{"compound": "orthorhombic KIn2 intermetallic", "space_group": "Imma, #74", "method": "r2SCAN", "density [g/cm³]": 4.66, "ΔE vs. competing phases [meV per atom]": -4, "cohesive energy [eV atom⁻¹]": 2.16, "N(E_F) [per eV per atom]": 0.63}
{"compound": "monoclinic iodic anhydride", "space_group": "C2, #5", "observed": "I2O5 (P21/c): density = 4.98 g/cm³ (298 K)", "method": "PBEsol", "density [g/cm³]": 5.39}
{"compound": "tetragonal barium iridium silicide BaIr2Si", "space_group": "P4mm, #99", "method": "r2SCAN", "density [g/cm³]": 10.02, "cohesive energy [eV atom⁻¹]": 5.52, "N(E_F) [per eV per atom]": 0.81}
{"compound": "tetragonal silver copper vanadium telluride AgCu2VTe4", "space_group": "P-42m, #111", "method": "r2SCAN+rVV10", "density [g/cm³]": 6.13, "ΔE vs. competing phases [meV per atom]": 29, "cohesive energy [eV atom⁻¹]": 3.54}